First-principles data

Ba substituting for La in CaLaPdCu (space group F-43m) (1 in 8) was studied in DFT (r2SCAN), where its a-axis length equals 7.220 Å, its average of the 8 shortest interatomic distances from the doping site equals 3.295 Å and its lattice volume change on a per-atom basis equals 1.395 %.

a Zr₂Ti₃Ge₄(0 1 0) slab (space group P2₁/c) (3.4 Å film) was studied in DFT-PBEsol, where its density of states within about 0.2 eV of the Fermi energy equals 1.241 states/eV per atom.

Within hybrid DFT (HSE06), a Zr₆N₂O(0 0 1) slab (space group Pnnm) (4.9 Å film) is found to have a WF of 3.16 eV.

Sc6As2Se3S (space group C2) was studied in DFT (r2SCAN), where its calculated density equals 4.766 g/cm3, its mean distance to the closest neighbouring atom equals 2.655 Å, its a-axis length equals 6.642 Å, its length of lattice vector b equals 11.52 Å, its c equals 6.646 Å and its cell angle beta (conventional cell) equals 109.4 °.

Within r²SCAN+SOC, a HfTiNbSi₆(1 1 0) slab (space group Imm2) (9.1 Å film) is found to have a density of states within about 0.2 eV of the Fermi energy of 0.476 states/eV per atom.

Within DFT-PBEsol, the (110) surface of MgIn2Ga (space group I-4m2) (4.4 Å film) is found to have a surface energy of 0.66 J/m2.

Within DFT (r2SCAN), indium-site cadmium in HInO₂ (space group P2₁3) (1 in 8) is found to have an a-axis length of 5.359 Å, an average of the 6 shortest interatomic distances from the doping site of 2.273 Å and a lattice volume change on a per-atom basis of 0.888 %.

Al substituting for Pt (site 5 of 5) in TaPt14Cu (space group P4/mmm) (7.14% Al) was studied in HSE12, where its density of states within about 0.4 eV of the Fermi energy equals 0.495 states/eV per atom.

BaSr₅O₆ (space group C2/m) was studied in DFT-PBEsol, where its lowest Γ-point phonon frequency excluding acoustic modes (imaginary reported as negative) equals 90.54 1/cm.

Within DFT-PBEsol, SnGe₃STeSe₂ (space group Pm) is found to have a Te–neighbour distance averaged over the 6 closest atoms of 2.930 Å and a Se–neighbour distance averaged over the 6 closest atoms of 2.869 Å.

Within hybrid DFT (HSE06), KScSeTe (space group R3m) is found to have a calculated max. energy gap near E_F of 1.698 eV and a calculated energy separation between the highest filled and lowest empty states of 1.698 eV.

Silicon-site indium in MgCu₂SiS₂Se₂ (space group Fmm2) (1 in 4) was studied in r²SCAN+SOC (remark: doubtful: it includes the strain energy of another functional's geometry), where its ΔE_sub equals 0.34 eV.

In₂AlNP₂ (space group Imm2) was studied in r²SCAN+D3(BJ), where its calculated E_gap equals 0.41 eV.

Neutral lanthanum on the strontium site (site 1 of 2) in Sr₂LaInTe₄ (space group P2/m) (32-atom cell) was studied in DFT (r2SCAN), where its calculated max. energy gap near E_F equals 0.385 eV and its calculated energy separation between the highest filled and lowest empty states equals 0.000 eV.

Within DFT-PBEsol, a MgRuGa₂(0 1 0) slab (space group P2₁/c) (7.4 Å film) is found to have a density of states within about 0.2 eV of the Fermi energy of 0.506 states/eV per atom.

Within N12, neutral yttrium on the barium site (site 1 of 2) in Ba₂LaYSe₄ (space group P2/m) (32-atom cell, from the pure elements) (remark: doubtful: it includes the strain energy of another functional's geometry) is found to have an E_form of 1.66 eV.

PbZnTe₂ (space group R3m) was studied in MACE-MPA-0+D3(BJ) (machine-learned potential) (remark: without LO-TO splitting), where its highest optical phonon frequency at Γ equals 188 1/cm.

SrPtGa (space group P6̄m2) was studied in DFT (r2SCAN), where its density of states within about 0.4 eV of the Fermi energy equals 0.602 states/eV per atom.

Within r²SCAN+D3(BJ), Ca₂MgO₃ (space group Immm) is found to have a mean atomic volume of 12.2 Å3/atom.

A neutral Ga vacancy in Sc2GaAl2N5 (space group Imm2) (50-atom cell) was studied in DFT (LDA), where its M_tot per cell equals 3 μ_B and its maximum spin magnetic moment on a single atom equals 0.790 μ_B.

Within DFT (r2SCAN), Ti4MnIr (space group P4/mmm) (remark: doubtful) is found to have a mean atomic volume of 15.0 Å3/atom.

Within DFT (r2SCAN), the (001) surface of VNi (space group P4/nmm) (10.8 Å film) is found to have a mean distance to the closest neighbouring atom of 2.430 Å, a slab thickness d between the centres of the outermost atoms of 9.306 Å and a smallest interatomic separation of 2.426 Å.

A (010) film of Cu₃GeO₄ (about 11 Å thick (on the ordered crystal's own axes), with Se for the outermost O) was studied in HSE12s, where its calculated E_gap equals 0.00 eV.

Within MACE-MPA-0 (machine-learned potential), MgCeSn₂ (space group I4̄2m) is found to have a second-order elastic constant C44 of 34.43 GPa, an isotropic Poisson ratio (VRH) of 0.283, a longitudinal acoustic velocity (polycrystalline average) of 3.713 km s⁻¹, a transverse elastic wave velocity in the polycrystal of 2.044 km s⁻¹ and a Θ_D (elastic) of 227.7 K.